With r2SCAN+rVV10 shifted to the HSE06 gap, we obtain for C18H16N2S3 (C2/c) a static index of refraction (electronic only) of 1.88, an ε_inf of 3.53, a 589 nm refractive index of 1.94, a long-wavelength Δn of 0.161, a birefringence Δn at 589 nm of 0.179 and an Abbe value of 21.
Calculations on AgGe2AsS6 (C2/c, monoclinic) with r2SCAN shifted to the HSE06 gap yield a static index of refraction (electronic only) of 2.75, an ε_inf of 7.58, a 589 nm refractive index of 3.11, a long-wavelength Δn of 0.357, a birefringence Δn at 589 nm of 0.508 and an energy at which direct absorption first reaches 1 per micrometre of 2.28 eV.
Calculations on Li8TcO6 (R-3, rhombohedral) with r2SCAN shifted to the HSE06 gap yield a static index of refraction (electronic only) of 1.86, an ε_inf of 3.45, a 589 nm refractive index of 1.90, a long-wavelength Δn of 0.034, a birefringence Δn at 589 nm of 0.040 and an Abbe value of 30.
Calculations on CsLi2AcBi2 (P-3m1, trigonal) with r2SCAN+rVV10 shifted to the HSE06 gap yield a static index of refraction (electronic only) of 3.10, an ε_inf of 9.63, a 589 nm refractive index of 4.21, a long-wavelength Δn of 0.084, a birefringence Δn at 589 nm of 1.530 and an energy at which direct absorption first reaches 1 per micrometre of 1.43 eV.
With r2SCAN+rVV10 shifted to the HSE06 gap, we obtain for La2(C4O4)(SO4)2·4H2O (P21/c, monoclinic) a static index of refraction (electronic only) of 1.72, an ε_inf of 2.97, a 589 nm refractive index of 1.76, a long-wavelength Δn of 0.105, a birefringence Δn at 589 nm of 0.119 and an Abbe value of 31.
Calculations on C6H4S4 (P21/c, monoclinic) with r2SCAN+rVV10 shifted to the HSE06 gap yield a static index of refraction (electronic only) of 2.08, an ε_inf of 4.32, a 589 nm refractive index of 2.24, a long-wavelength Δn of 0.426, a birefringence Δn at 589 nm of 0.542 and an energy at which direct absorption first reaches 1 per micrometre of 2.39 eV.
Calculations on SrAgO2 (C2/m, monoclinic) with r2SCAN shifted to the HSE06 gap yield a static index of refraction (electronic only) of 2.82, an ε_inf of 7.97, a 589 nm refractive index of 2.85, a long-wavelength Δn of 1.406, a birefringence Δn at 589 nm of 1.723 and an energy at which direct absorption first reaches 1 per micrometre of 1.65 eV.
Calculations on PbNi(SeO3)2 (Cmc21, orthorhombic) with r2SCAN+U shifted to the HSE06 gap yield a static index of refraction (electronic only) of 2.01, an ε_inf of 4.03, a 589 nm refractive index of 2.06, a long-wavelength Δn of 0.107, a birefringence Δn at 589 nm of 0.114 and an Abbe value of 30.